Computed values

crystal  case  theory  remark  decimal logarithm of the thickness-weighted surface mass diffusivity δD in cm³/s at 100 °C, across [010], in the stoichiometric crystal  decimal logarithm of the thickness-weighted surface mass diffusivity δD in cm³/s at 300 °C, across [010], in the stoichiometric crystal  decimal logarithm of the thickness-weighted surface mass diffusivity δD in cm³/s at 400 °C, across [010], in the stoichiometric crystal
W adatom on the terminating Si layer of the C11b WSi2(101) slab  bulk-terminated, minimum-surface-energy termination  RPBE + transition-state theory with r2SCAN vibrations  the same calculation in r2SCAN missed its lab check on pure metals' adatoms; a lower path may exist; uses lower magnetic states in which it wasn't relaxed; this ideal face wouldn't be stable in equilibrium; may not be converged with the cell's size  -61.7  -43.1  -37.9